formula & system & theory & remark & result \\
\hline
the product complex of the gas-phase abstraction Ir(acac)3 + OH → Ir(CH3C(O)CHC(CH2)O)(acac)2 + H2O & doublet; acac: acetylacetonate & ωB97X-D3(BJ) & - & interatomic distance R(C-H) for the bond cleaved during the reaction 4.55 Å; Mayer bond order for the carbon–hydrogen bond that undergoes cleavage in the reaction 0.00; oxygen–hydrogen distance for the bond that the reaction forms 0.97 Å; MBO(O–H) for the bond formed during the reaction 0.98 \\
reactant complex of the gas-phase abstraction Cu(iPr-amd) + NH2 → Cu(CH3CH(CH3)NC(CH3)NC(CH3)CH3) + NH3 & doublet; iPr-amd: N,N'-diisopropylacetamidinate & ωB97X-D3(BJ) & - & interatomic distance R(C-H) for the bond cleaved during the reaction 1.10 Å; Mayer bond order for the carbon–hydrogen bond that undergoes cleavage in the reaction 0.90; nitrogen–hydrogen distance for the bond that the reaction forms 5.38 Å; MBO(N–H) for the bond formed during the reaction 0.00 \\
TS(Ga(CH$_3$)$_3$ + F → Ga(CH$_2$)(CH$_3$)$_2$ + HF, gas-phase abstraction) & via the spin-doublet route & ωB97X-D3(BJ) & - & C-H distance (breaking bond) 1.45 Å; Mayer bond order of the scissile carbon–hydrogen bond 0.43; d(F–H) of the forming bond 1.13 Å; Mayer bond order of the forming F-H bond 0.49 \\
transition state of the gas-phase abstraction Rh(MeCp)(chd) + CH3 → Rh(cyclo[C(CH2)CHCHCHCH])(chd) + CH4 & doublet path; chd: 1,3-cyclohexadiene & ωB97X-D3(BJ) & - & C-H distance (breaking bond) 1.28 Å; Mayer bond order of the scissile carbon–hydrogen bond 0.58; d(C–H) of the forming bond 1.42 Å; Mayer bond order of the forming C-H bond 0.48 \\
pre-reaction complex for the gas-phase abstraction reaction Hf(CH$_3$O)$_4$ + O → Hf(CH$_3$O)$_3$(HCHO) + OH & S = 1 & ωB97X-D3(BJ) & - & interatomic distance R(C-H) for the bond cleaved during the reaction 1.10 Å; Mayer bond order for the carbon–hydrogen bond that undergoes cleavage in the reaction 0.97; oxygen–hydrogen distance for the bond that the reaction forms 3.03 Å; MBO(O–H) for the bond formed during the reaction 0.00 \\
reactant complex of the gas-phase abstraction Cu(dmap)2 + CH3 → Cu(CH3N(CH3)CH2C(CH3)O)(dmap) + CH4 & singlet; dmap: 1-dimethylamino-2-propoxide & ωB97X-D3(BJ) & - & interatomic distance R(C-H) for the bond cleaved during the reaction 1.11 Å; Mayer bond order for the carbon–hydrogen bond that undergoes cleavage in the reaction 0.89; carbon–hydrogen distance for the bond that the reaction forms 2.93 Å; MBO(C–H) for the bond formed during the reaction 0.00 \\
the reactant complex of the gas-phase abstraction Rh(Me-amd)(CO)2 + Br → Rh(CH3NC(CH3)NCH2)(CO)2 + HBr & doublet; Me-amd: N,N'-dimethylacetamidinate & ωB97X-D3(BJ) & - & interatomic distance R(C-H) for the bond cleaved during the reaction 1.10 Å; Mayer bond order for the carbon–hydrogen bond that undergoes cleavage in the reaction 0.95; bromine–hydrogen distance for the bond that the reaction forms 3.19 Å; MBO(Br–H) for the bond formed during the reaction 0.00 \\
abstraction W(CH$_3$)$_6$(g) + Cl(g) → W(CH$_2$)(CH$_3$)$_5$(g) + HCl(g) & - & ωB97X-D3(BJ) & - & r(C–H) of the reacting bond in the first reactant 1.10 Å; Mayer bond order of the reacting C-H bond in the first reactant 0.94; first reactant's Hirshfeld charge on tungsten 0.64 e; net atomic charge on the first reactant's reaction-site C from Hirshfeld population analysis -0.24 e \\
the transition state of the gas-phase abstraction Cu(dmap)2 + OH → Cu(CH3N(CH3)CH2C(CH3)O)(dmap) + H2O & singlet path; dmap: 1-dimethylamino-2-propoxide & ωB97X-D3(BJ) & spin-contaminated & C-H distance (breaking bond) 1.16 Å; Mayer bond order of the scissile carbon–hydrogen bond 0.75; d(O–H) of the forming bond 1.72 Å; Mayer bond order of the forming O-H bond 0.15 \\
reactant complex of the gas-phase abstraction Ir(Me-amd)(CO)2 + OH → Ir(CH3NC(CH2)NCH3)(CO)2 + H2O & doublet; Me-amd: N,N'-dimethylacetamidinate & ωB97X-D3(BJ) & - & interatomic distance R(C-H) for the bond cleaved during the reaction 1.10 Å; Mayer bond order for the carbon–hydrogen bond that undergoes cleavage in the reaction 0.94; oxygen–hydrogen distance for the bond that the reaction forms 3.35 Å; MBO(O–H) for the bond formed during the reaction 0.00 \\
TS(Al(C$_2$H$_5$)$_3$ + Br → Al(C$_2$H$_4$)(C$_2$H$_5$)$_2$ + HBr, gas-phase abstraction) & via the spin-doublet route & ωB97X-D3(BJ) & - & C-H distance (breaking bond) 1.76 Å; Mayer bond order of the scissile carbon–hydrogen bond 0.20; d(Br–H) of the forming bond 1.53 Å; Mayer bond order of the forming Br-H bond 0.69 \\
product complex for the gas-phase abstraction reaction Ta(CH$_3$)$_3$Cl$_2$ + CF$_3$ → Ta(CH$_2$)(CH$_3$)$_2$Cl$_2$ + CHF$_3$ & doublet state & ωB97X-D3(BJ) & - & interatomic distance R(C-H) for the bond cleaved during the reaction 3.74 Å; Mayer bond order for the carbon–hydrogen bond that undergoes cleavage in the reaction 0.00; carbon–hydrogen distance for the bond that the reaction forms 1.10 Å; MBO(C–H) for the bond formed during the reaction 0.99 \\